crystal & space group & theory & result \\
\hline
NiW2 & Fm-3m & DFT-PBE & ρ 14.70 g/cm³; ⟨dNN⟩ 2.501 Å; a-axis length 5.776 Å; mean distance between the tungsten site and the 4 closest atoms 2.501 Å \\
Sn4SSe2Te & Cm, #8 & DFT-PBEsol & ρ 6.151 g/cm³; ⟨dNN⟩ 2.923 Å; a-axis length 14.05 Å; lattice parameter b 4.236 Å; c-axis lattice parameter 7.290 Å; conventional unit cell angle β 99.58 deg \\